Task: estimate the rev-vdW-DF2 result for SiHCl2 adsorbed on Si-terminated CoSi2(111) precovered with 2.7 Me-amd per nm² (1.49 nm² cell, Me-amd: N,N'-dimethylacetamidinate) (remark: the layer has a lower arrangement that the search missed).
Answer: shortest bond from adsorbate Si to surface Si 2.34 Å, longest Cl-Si bond length in the adsorbate 2.16 Å and adsorbate Si–H bond length 1.49 Å

Q: What does transition-state theory on r²SCAN+rVV10 give for a lone Pd ad-atom on Mg(0001) (remark: this method missed its lab check on barriers; only a scale, as the barrier is under 3 kT)?
A: The Γ$_{hop}$ per path in the easiest direction at 100 °C is 1.5e+11 s⁻¹, the Γ$_{hop}$ per path in the easiest direction at 250 °C is 3.1e+11 s⁻¹ and the Γ$_{hop}$ per path in the easiest direction at 400 °C is 4.6e+11 s⁻¹.

Task: estimate the hybrid DFT (HSE06) result for a near-interface O vacancy with 2 N substituted for 2 O beside it, for amorphous SiO$_2$ on amorphous InGaZnO$_4$ (at a depth of 1.6 Å in amorphous SiO$_2$ from interface 1) (remark: one site in one model).
Answer: net spin polarization N↑ − N↓ in charge state +1 1 Bohr magnetons and largest Hirshfeld-projected spin on any one atom, an N atom, charge state +1 0.69 Bohr magnetons

Q: What does rev-vdW-DF2 give for the band of the O-H stretch of hydrogen-bonded OH bonded to two Zr (one mode per cell) at the reacting site after the step O-H* + HfCl4 → O-HfCl3* + HCl on OH-terminated monoclinic ZrO$_2$(001) (7.5 bridging OH nm⁻²) (cell area 1.1 nm²) (remark: such values missed their lab check in r2SCAN+rVV10; the product may have lower forms)?
A: The harmonic frequency is 3053 1/cm.

Task: estimate the HSE06-D3(BJ)//r²SCAN+rVV10 result for the reaction Y* + 3 F* + Hhfac(g) → YF2(hfac)(g) + HF(g) at the added Y atom (originally bonded to 6 F) on YF3(010) with one added YF3 unit (1.66 nm² cell) (remark: r2SCAN+rVV10 missed its lab check on which materials etch).
Answer: overall reaction energy per removed atom 2.50 eV

Task: estimate the HSE06 on r²SCAN geometries result for CdS (cadmium monosulfide) [No. 186] (B4 structure, tensile axis ∥ [2$\bar{1}$$\bar{1}$0], uniaxial stress state) (remark: on a coarse k-mesh that may miss the band edges).
Answer: E$_g$ at the highest stress reached with r2SCAN 1.88 eV

Task: estimate the r²SCAN+rVV10 result for a freestanding HfO$_2$ membrane with (101) faces and 5 cation layers, derived from the tetragonal P42/nmc polymorph (indexing cell 3.6 Å × 3.6 Å × 5.2 Å, O-to-NH substitution density of 2 per 45 Å² per side) (remark: not checked against measurements; the bare film is only metastable; it may have no barrier to the lower form; sensitive to the arrangement of H; only metastable).
Answer: ionisation energy change ΔIE from the bare film (bulk band-edge reference, two-face average) -0.98 eV

Task: estimate the optB88-vdW//rev-vdW-DF2 result for the reaction W((CH3)3CN)2(N(CH3)2)2(g) + CH3OH(g) → W(s) + HN(CH3)2(g) + CH3NCH2(g) + 2 CH3CN(g) + CO(g) + 4 CH4(g) (remark: this method missed its lab check, putting depositions too far uphill).
Answer: reaction energy (electronic) 3.33 eV, Δ$_r$G at 200 °C, p$_i$ = 1 bar for every gas -2.30 eV, Δ$_r$G at 300 °C, p$_i$ = 1 bar for every gas -3.35 eV and Δ$_r$G at 400 °C, p$_i$ = 1 bar for every gas -4.38 eV